Task: estimate the ωB97X-D3(BJ) result for the transition state for the oxidative addition reaction IrCl3 + NH3 → IrH(NH2)Cl3 in the gas phase (triplet path).
Answer: breaking N–H bond length 1.56 Å, Mayer bond order (MBO) of the N–H bond being broken 0.29, Ir-N distance (forming bond) 1.95 Å, Mayer bond order of the incipient Ir···N bond 0.91, Ir-H distance (forming bond) 1.60 Å and Mayer bond order of the incipient Ir···H bond 0.69

Q: What does ωB97X-D3(BJ) give for the gas-phase oxidative addition Co(CO)2(NO) + NH3 → CoH(NH2)(CO)2(NO)?
A: The N–H bond length (reacting bond, second reactant) is 1.01 Å, the MBO(N–H) for the reacting bond in the second reactant is 1.00 and the Hirshfeld charge on N in the second reactant is -0.33 e.

Q: What does ωB97X-D3(BJ) give for the transition state for the oxidative addition reaction IrCl(CO)3 + NH3 → IrH(NH2)Cl(CO)3 in the gas phase (singlet path)?
A: The breaking N–H bond length is 1.45 Å, the Mayer bond order (MBO) of the N–H bond being broken is 0.30, the Ir-N distance (forming bond) is 2.13 Å, the Mayer bond order of the incipient Ir···N bond is 0.65, the Ir-H distance (forming bond) is 1.65 Å and the Mayer bond order of the incipient Ir···H bond is 0.61.

Q: What does PBE0-D3(BJ) give for gaseous NHF2?
A: The N-H internuclear separation (center-ligand) is 1.026 Å, the N-F internuclear separation (center-ligand) is 1.381 Å, the intrinsic atomic orbital charge on the central N is 0.11 e and the q(N) of the central atom from Bader analysis is 0.28 e.

Task: estimate the ωB97X-D3(BJ) result for gaseous NHCl2⁻ (doublet, in loosely held pieces, anion of: dichloroamine).
Answer: nitrogen–hydrogen distance 1.055 Å and distance between the closest pair of nitrogen and chlorine atoms 1.676 Å

Q: What does ωB97X-D3(BJ) give for the gas-phase oxidative addition CoCp(CO) + NH3 → CoH(NH2)Cp(CO)?
A: The internuclear distance R(N-H) of the ruptured bond in the reaction product is 2.33 Å, the Mayer bond order (MBO) of the cleaved N–H bond in the product is 0.03, the length of the newly formed Co–N bond in the product is 1.91 Å, the Mayer bond order of the new Co-N bond in the product is 0.95, the length of the newly formed Co–H bond in the product is 1.45 Å and the Mayer bond order of the new Co-H bond in the product is 0.81.

Q: What does ωB97X-D3(BJ) give for the transition state of the gas-phase oxidative addition RhCl(PF3) + NH3 → RhH(NH2)Cl(PF3) (singlet path)?
A: The breaking N–H bond length is 1.57 Å, the Mayer bond order (MBO) of the N–H bond being broken is 0.33, the Rh-N distance (forming bond) is 2.01 Å, the Mayer bond order of the incipient Rh···N bond is 0.74, the Rh-H distance (forming bond) is 1.55 Å and the Mayer bond order of the incipient Rh···H bond is 0.64.

Q: What does PBE0-D3(BJ) give for gaseous NHNH?
A: The N-H interatomic distance is 1.03 Å and the N-N distance is 1.23 Å.

Task: estimate the ωB97X-D3(BJ) result for the transition state of the gas-phase oxidative addition Pt(CH2CHCH2)2 + NH3 → PtH(CH2CHCH2)2(NH2) (singlet path).
Answer: breaking N–H bond length 1.79 Å, Mayer bond order (MBO) of the N–H bond being broken 0.27, Pt-N distance (forming bond) 2.02 Å, Mayer bond order of the incipient Pt···N bond 0.79, Pt-H distance (forming bond) 1.54 Å and Mayer bond order of the incipient Pt···H bond 0.78

Q: What does ωB97X-D3(BJ) give for the reactant complex (RC) of the oxidative addition Co(CO)3(g) + NH3(g) → CoH(NH2)(CO)3(g) (doublet)?
A: The scissile N–H bond distance is 1.02 Å, the N-H MBO (bond broken on reaction) is 0.98, the Co–N separation for the bond created by the reaction is 2.10 Å, the Co-N MBO (bond formed on reaction) is 0.31, the Co–H separation for the bond created by the reaction is 2.64 Å and the Co-H MBO (bond formed on reaction) is 0.00.

Q: What does ωB97X-D3(BJ) give for the reactant complex (RC) of the oxidative addition Co(CH2CHCH2)(CO)2(g) + NH3(g) → CoH(CH2CHCH2)(NH2)(CO)2(g) (singlet)?
A: The scissile N–H bond distance is 1.01 Å, the N-H MBO (bond broken on reaction) is 0.98, the Co–N separation for the bond created by the reaction is 2.15 Å, the Co-N MBO (bond formed on reaction) is 0.27, the Co–H separation for the bond created by the reaction is 2.68 Å and the Co-H MBO (bond formed on reaction) is 0.00.

Q: What does ωB97X-D3(BJ) give for the oxidative addition reaction Ru(CO)3 + NH3 → RuH(NH2)(CO)3 in the gas phase?
A: The internuclear distance R(N-H) of the ruptured bond in the reaction product is 3.07 Å, the Mayer bond order (MBO) of the cleaved N–H bond in the product is 0.00, the length of the newly formed Ru–N bond in the product is 1.96 Å, the Mayer bond order of the new Ru-N bond in the product is 0.94, the length of the newly formed Ru–H bond in the product is 1.57 Å and the Mayer bond order of the new Ru-H bond in the product is 0.90.

Q: What does ωB97X-D3(BJ) give for the transition state of the gas-phase oxidative addition WCp2 + NH3 → WH(NH2)Cp2 (triplet path)?
A: The breaking N–H bond length is 1.35 Å, the Mayer bond order (MBO) of the N–H bond being broken is 0.39, the W-N distance (forming bond) is 2.13 Å, the Mayer bond order of the incipient W···N bond is 0.60, the W-H distance (forming bond) is 1.80 Å and the Mayer bond order of the incipient W···H bond is 0.57.

Q: What does ωB97X-D3(BJ) give for the transition state of the gas-phase oxidative addition Ru(PhEt) + NH3 → RuH(PhEt)(NH2) (singlet path; PhEt: ethylbenzene)?
A: The breaking N–H bond length is 1.36 Å, the Mayer bond order (MBO) of the N–H bond being broken is 0.46, the Ru-N distance (forming bond) is 2.03 Å, the Mayer bond order of the incipient Ru···N bond is 0.48, the Ru-H distance (forming bond) is 1.66 Å and the Mayer bond order of the incipient Ru···H bond is 0.55.

Q: What does ωB97X-D3(BJ) give for gaseous NHCl2⁺ (doublet, cation of: dichloroamine)?
A: The nitrogen–hydrogen distance is 1.023 Å, the r(N-Cl) (center to ligand) is 1.620 Å, the bond angle ∠(Cl–N–Cl) is 123 degrees and the Cl–N–H angle is 118 degrees.